First-principles data

## VTaRu$_{2}$O$_{8}$ [Imm2, #44]
r2SCAN+SOC results
calculated VBM–CBM gap: 0.00 eV

## rhombohedral S [R-3], at 4 GPa
DSH results
calculated VBM–CBM gap: 3.14 eV
observed: S (Fddd) at ambient pressure: band gap 2.6 eV (300 K)

## Ga$_{2}$HgCoSr [P4/mmm, #123]
TM results
calculated VBM–CBM gap: 0.00 eV

## SbPSe$_{4}$ [P$\bar{1}$, #2]
HSE06+D3 results
calculated VBM–CBM gap: 1.74 eV

## Cs4Tl4Te4SeS [P-1], -2.25% biaxial strain in the (001) plane
LDA results
calculated VBM–CBM gap: 0.00 eV

## BaSnF6 [Fm-3m], +1.6% biaxial strain in the (111) plane
GW (G₀W₀@r2SCAN) results
calculated VBM–CBM gap: 10.41 eV

## Tl$_{3}$ZnAsSe$_{4}$ [P1, #1]
MS2 results
calculated VBM–CBM gap: 0.33 eV

## CaSnCl4 [C2/m]
r2SCAN-L results
calculated VBM–CBM gap: 3.08 eV

## TiMnIrRu [P42/mmc]
HSE results
calculated VBM–CBM gap: 0.00 eV

## Cd$_{3}$BeSeTe$_{3}$ [Cm, #8]
r²SCAN results
calculated VBM–CBM gap: 1.27 eV

## ordered Ga$_{0.2}$Al$_{0.8}$N [I$\bar{4}$, #82], +3% [110] uniaxial strain
DD-r2SCANH results
calculated VBM–CBM gap: 5.19 eV

## Pt4S5Te3 [Pm]
HSE06+D3(BJ) results
calculated VBM–CBM gap: 0.00 eV

## ordered Sn$_{0.4375}$Ge$_{0.4375}$Si$_{0.125}$ [P3m1, #156]
r²SCAN results
calculated VBM–CBM gap: 0.00 eV

## BiInCs$_{2}$Br$_{6}$ [Fm$\bar{3}$m, #225], (001) biaxial strain, ε = +2%
TPSS results
calculated VBM–CBM gap: 1.18 eV

## Fe3As [Pm-3n]
MS-PBEl results
calculated VBM–CBM gap: 0.00 eV

## InZr$_{3}$N [Pm$\bar{3}$m, #221]
MS2 results
calculated VBM–CBM gap: 0.00 eV